When bulk layered hexagonal (P63/mmc) GaN is calculated with PBEsol on r²SCAN+rVV10 geometries (remark: not checked against measurements), the formation energy E_f with respect to bulk wurtzite (P63mc) is 470.8 meV per cation.